Computed values

| Compound | Symmetry | Case | Theory | Remark | Result |
|---|---|---|---|---|---|
| SrInGe | Pnma | uniaxial [100] strain of +3%, laterally clamped | revPBE | - | density of states N(E) averaged over approximately E_F ± 0.4 eV 0.351 states/eV per atom |
| SrZrC2I2 | Cm | +2.4% equibiaxial strain in (001) | PBE+D3(BJ) | - | average volume per atom 25.1 Å^3/atom |
| MgZnSiO4 | I2_12_12_1 | strained +3% in shear between [010] and [100] | DFT-PBEsol | - | average nearest-neighbor distance 1.737 Å; shortest bond length from Mg to its first coordination sphere 1.961 Å; distance from magnesium to the furthest atom in its first coordination sphere 1.980 Å |
| Sr2ZrFeO6 | Fm-3m | - | DFT-r2SCAN | doubtful | density of states N(E) averaged over approximately E_F ± 0.2 eV 0.393 states/eV per atom; near-E_F spin polarization -100 % |
| ZrTaAlC | P-3m1 | - | DFT-PBE | - | average volume per atom 15.8 Å^3/atom |
| Sc3InAl2N6 | Amm2 | - | DFT-PBEsol | - | ΔH_f -1.37 eV per atom |
| CuPt-ordered GaP0.5As0.5 | - | +0.8% [0001] uniaxial strain | PET-OMat-S (machine-learned potential) | - | strain energy 0.615 meV/atom; uniaxial normal stress (compression negative) 1.074 GPa |
| GeSi11 | Cm | -1.6% equibiaxial strain in (001) | GFN1-xTB (tight binding) | - | average volume per atom 21.8 Å^3/atom |
| Ba2Ag2CSe | P-6m2 | - | LDA (VWN) | doubtful | density of states N(E) averaged over approximately E_F ± 0.2 eV 0.102 states/eV per atom |
| PtNiGeSi | P2_1 | (100)-plane biaxial strain: +3%, cell clamped out of plane | WC | - | total density of states (TDOS) at E_F 0.390 states/eV per atom |
| ZrWO5 | Pm | +2% equibiaxial strain in (001) | DFT-PBEsol | - | directionally averaged hole effective mass (harmonic mean) 2.111 m_e; strain energy 9.624 meV/atom; mean in-plane normal stress in the tension-positive convention 5.853 GPa |
| Mg3ScGaO6 | R3m | - | DFT-PBE | - | average electron effective mass 0.48 m_e |
| In3GaP2As2 | Cm | +1% [010] uniaxial strain | HSE06@PBE | - | calculated band gap 0.83 eV |
| TiPt3SSe7 | Pm | at a pressure of 4 GPa | PBE+D3(BJ) | - | calculated band gap 0.00 eV |
| SnGeSb4Te8 | Cm | - | PET-OMAD-S+D3(BJ) (machine-learned potential) | - | average volume per atom 28.9 Å^3/atom |
| LiNiP | Pnma | - | DFT-PBE | - | average volume per atom 12.5 Å^3/atom |